Simulation summary

Q: What does HSE06 hybrid DFT give for an In dangling bond (backed by two As and one O) with added F near the interface of HfO2 on In-terminated InAs(001) (0.2 Å below interface 1 on the InAs side, top HfO$_2$/cation-terminated InAs(001) interface) (remark: one site in one model; shallow levels aren't counted; a lower structure may be missing; the passivant also bonds to other atoms)?
A: The charge state stable throughout the band gap of InAs is 0.00 e.

Q: What does PBEsol at r2SCAN's lattice give for a Zn antisite on the Ga site adjacent to interstitial H in InGaZnO$_4$ (IGZO) (P2/m) (Ga and Zn ordered in rows, charge 0, Cs symmetry, local vibrational mode: the 2nd highest of 3, a bend or wag of H across its bond to O)?
A: The harmonic vibrational wavenumber is 911 1/cm.

Q: What does ωB97M-V/SMD//B3LYP-D4 with no outer waters give for [BiF$_3$(H$_2$O)$_2$] in aqueous solution (distorted square pyramidal, S = 0)?
A: The lowest Bi–F bond order (Wiberg) is 0.47, the highest bismuth–fluorine Wiberg bond order is 0.52 and the Bi–O(H2O) WBI is 0.17.

Task: estimate the ωB97M-V/SMD//B3LYP-D4 result for the aqueous oxidation of the Si-H bond of Si(OSiH3)(SiH3)(OH)-H (a cluster model of silicon with oxygen) by HO2⁻ (3 additional explicit water molecules, 1 M etchant, stepwise oxidation) (remark: this method missed its lab check; the change with temperature is unreliable; probably too high, as this functional overestimates saddles with a long O-O bond).
Answer: maximum Gibbs energy rise from the reactants or any minimum to a later transition state at 80 °C 60.3 kJ/mol and per-bond log10 TST rate (rate in s⁻¹) for 1 M etchant at T = 80 °C 3.9

Task: estimate the harmonic transition-state theory on rev-vdW-DF2 result for the reaction Zn(C2H5)F* → Zn(C2H5)* + F* on Mo(110) (remark: this method missed its lab check on barriers; no saddle, as the path falls straight to the products).
Answer: log10 k$_b$ (s⁻¹ per site, unit coverages) at 300 °C 8.5 and log10 of the reaction probability per gas-surface collision at 300 °C 0.0

Task: estimate the r2SCAN+rVV10//rev-vdW-DF2 result for CH$_2$CHCHC adsorption on Ru/Si-terminated CsCl-type RuSi(110) (remark: the same calculation in rev-vdW-DF2 missed its lab check).
Answer: formation energy with CH$_4$(g) and H$_2$(g) as reference states 4.95 eV

Q: What does r2SCAN+rVV10 give for the reaction OH* + aniline → NHPh* + H2O on β-Si$_3$N$_4$(0001) with surface group densities of 6.0 nm⁻² (OH) and 6.0 nm⁻² (NH) (1.50 nm² periodic slab model) (remark: the slab has a lower form)?
A: The Si–N bond length of the newly formed bond in the product is 1.76 Å.

Task: estimate the HSE06 on r2SCAN geometries (VASP) result for C on Al's site at the intrinsic stacking fault on (111) in AlP (F-43m) (charge +1) (remark: not checked against measurements; uncertain by about 0.005 eV from the potential step across the fault).
Answer: dopant segregation energy at the site closest to the fault plane, taken from the side of the polar fault with the lower dopant energy, negative values meaning segregation is favored 0.041 eV and dopant segregation energy at the most favorable site near the fault, taken from the side of the polar fault with the lower dopant energy, negative values meaning segregation is favored -0.025 eV

Q: What does optB88-vdW//rev-vdW-DF2 give for Al(N(CH$_3$)$_2$)2F* → Al(N(CH$_3$)$_2$)2* + F* on the Al/Ir-terminated IrAl(110) surface (remark: the same calculation in rev-vdW-DF2 missed its lab check)?
A: The activation energy (E$_a$) relative to the adsorbed reactant state is 1.13 eV and the transition-state energy relative to the gas-phase reactant is -2.01 eV.

Q: What does r2SCAN+rVV10+SOC give for Cl_S in freestanding 1L MoS$_2$ (2H phase, biaxial strain ε = −2%) (remark: such values missed their lab check)?
A: The charge-state transition level (1+/0) referenced to the VBM is 1.14 eV, the charge-state transition level (1+/0) under the CBM is 0.78 eV, the ε(+1/0) vs. vacuum is -4.89 eV, the charge-state transition level (0/1−) referenced to the VBM is 2.06 eV, the charge-state transition level (0/1−) under the CBM is -0.13 eV and the ε(0/-1) vs. vacuum is -3.97 eV.

Q: What does ωB97M-V//ωB97X-D3(BJ) give for gaseous Si(CF3) (name: (trifluoromethyl)silicon)?
A: The Si 3p weight in the hole orbital created by vertical ionization is 91 %, the weight of the vertical-ionisation hole orbital outside the span of the occupied free-atom shells is 4 % and the RMS radius of the vertically ionized orbital is 1.6 Å.

Task: estimate the B3LYP-D4/C-PCM result for the aqueous cleavage of the Si-O bond of Si(OSi(OH)3)(OH)2-OSi(OH)3 (a cluster model of SiO2) by water (pure water, 3 explicit water molecules added, via the associative pathway) (remark: this method missed its lab check).
Answer: G(top) − G(bottom) at 25 °C for the two points that set the ωB97M-V barrier 95.4 kJ/mol

Q: What does ωB97X-D3(BJ) give for gaseous ZnCl2(PMe3)⁺ (doublet, in loosely held pieces, cation of: dichloro(trimethylphosphine)zinc)?
A: The charge on the Zn atom from Hirshfeld population analysis (HPA) is 0.59 e, the lowest Cl Hirshfeld atomic charge is -0.27 e, the highest q$_{Hirshfeld}$ among the Cl atoms is -0.23 e, the Hirshfeld spin population on the Zn atom is 0.00 and the Hirshfeld spin on each Cl is 0.00.

Task: estimate the ωB97X-D3(BJ) result for gaseous CoCp(CO)(NH3) (name: ammine(carbonyl)(cyclopentadienyl)cobalt) (remark: a ground state's spin is unsure).
Answer: Hirshfeld fragment spin population ρ$_{spin}$ of the carbonyl ligand -0.08 and sum of Hirshfeld atomic spin populations over the NH3 ligand 0.06

Q: What does transition-state theory on optB88-vdW//r2SCAN+rVV10 give for the reaction [C4H10O3P]* + Mo(cht)(CO)3 → [C4H10O3P]Mo(cht)(CO)2* + CO (Mo(cht)(CO)3 = tricarbonyl(cycloheptatriene)molybdenum) at a full inhibitor layer of butylphosphonic acid (bound by BuPO3H2 + OH* → PC4H10O3* + H2O; 3.4 per nm²), less one molecule per cell, on a-SiO$_2$ (4.1 OH/nm²) (1.45 nm² surface unit cell, gas-phase pressure of 10 Pa) (remark: not checked against measurements; an unconfirmed saddle; one patch of a glass that a learned potential made; the slab has a lower form; with estimated vibrations)?
A: The Arrhenius activation energy at 250 °C, relative to the adsorbed state is 1.30 eV, the log10[k(250 °C)/s⁻¹] for the adsorbed precursor state reacting is 0.7, the base-10 logarithm of the reverse rate coefficient in s⁻¹ at 250 °C is 9.2 and the log10 of the reactive uptake coefficient at 250 °C is -8.4.

Task: estimate the PBEsol ΔSCF on r2SCAN+rVV10 geometries result for an Al atom (in AlCl2; bonded to 2 Cl, and to 3 Rh of the surface) of the adsorbed product of the step AlCl3 → AlCl2* + Cl* on bare Rh(111) (coverage 1.01 per nm²) (remark: not checked against measurements; the product may have lower forms).
Answer: ΔBE(Al 2p3/2) vs. Al bonded to 3 Cl in gas-phase AlCl$_3$, after adding the work function Φ of the adsorbate-free surface -4.14 eV

Q: What does r2SCAN meta-GGA give for an O atom (bonded to 1 In, 1 Ga and 2 Zn; 3.06 Å from the defect) at interstitial H (charge -1; as H on metal; nearest metals Ga at 1.5 Å, Zn at 2.6 Å, Ga at 3.0 Å, Ga at 3.0 Å and Ga at 3.1 Å) in amorphous InGaZnO_x (In/Ga/Zn molar ratio 1/3/2) (remark: not checked against measurements; a learned potential made the glass; usually not the lowest form at this charge; without the cell's charged background, about 0.2 eV higher per unit of positive charge; with the core hole its sign may differ)?
A: The O 1s XPS binding energy shift (initial-state approximation) referenced to the mean of all O sites in the defect-free film is -0.41 eV and the defect-induced initial-state shift in the O 1s binding energy of the same atom is -0.20 eV.

Task: estimate the HSE06 on r2SCAN geometries result for an O atom (bonded to 4 In; 3.81 Å from the defect) at interstitial H (charge +1; as a hydroxyl; nearest metals In at 2.6 Å, Zn at 2.6 Å, In at 2.7 Å, In at 2.9 Å and In at 3.0 Å) in amorphous In-Zn oxide (In:Zn = 1:1) (remark: such values missed their lab check; a learned potential made the glass; includes a lasting rearrangement of the glass).
Answer: NQCC C_Q for ¹⁷O 2.65 MHz

Task: estimate the CCSD(T)//ωB97X-D3(BJ) result for I⁻ formation from gaseous RuI$_2$(CO) by electron-induced ion-pair dissociation, leaving RuI(CO)⁺ (remark: not checked against measurements).
Answer: thermochemical threshold at 0 K 7.55 eV

Q: What does harmonic transition-state theory on optB88-vdW//rev-vdW-DF2 give for the reaction SiClN(CH3)2* → SiN(CH3)2* + Cl* on Si-terminated ZrSi2(021) (axes c < a < b) (remark: the same calculation in rev-vdW-DF2 missed its lab check on barriers; the barrier may be too low, as DFT didn't follow the whole path)?
A: The log10 k$_f$(200 °C) in s⁻¹ is 12.0, the log10 k$_f$(300 °C) in s⁻¹ is 12.3, the log10 k$_f$(400 °C) in s⁻¹ is 12.6 and the log10 k$_b$ (s⁻¹ per site, unit coverages) at 300 °C is 4.4.

Task: estimate the scalar-relativistic r2SCAN result for an isolated neutral Co–Kr atom pair (cobalt projectile, krypton target at rest, energies in the laboratory system, classical scattering by the repulsive branch of the lowest state identified) (remark: not checked against measurements).
Answer: nuclear stopping cross-section ε$_n$ at an incident energy of 170 eV 310 eV Å², nuclear stopping cross-section ε$_n$ at an incident energy of 511 eV 584 eV Å², nuclear stopping cross-section ε$_n$ at an incident energy of 1703 eV 1080 eV Å² and nuclear stopping cross-section ε$_n$ at an incident energy of 5110 eV 1640 eV Å²

Q: What does HSE06 on r2SCAN+rVV10 geometries give for the 180° polarization domain wall with (110) as its wall plane in ferroelectric tetragonal KNbO$_3$ (-2% epitaxial strain, polar axis along the film normal) (remark: not checked against measurements)?
A: The domain wall energy is 28.8 mJ/m².

Q: What does DFT (PBEsol) give for randomly placed interstitial N atoms in Ta (Im-3m) (3.0 per 100 lattice sites)?
A: The Fermi-level DOS per atom is 1.1 states/(eV atom).

Q: What does HSE06 hybrid DFT give for near-interface oxygen vacancy in a-La$_2$O$_3$/a-HfO$_2$ (a-La$_2$O$_3$ side, 3.5 Å from interface 2, site with 4 La nearest neighbors) (remark: one site in one model; a lower electronic state wasn't relaxed; a nearby site is lower; a lower state of another sort isn't counted; includes a wider rearrangement of the stack; not converged with the cell's size; a lower structure may be missing; this method missed its lab check)?
A: The effective Hubbard correlation energy U of the defect at charge +1 is 0.05 eV.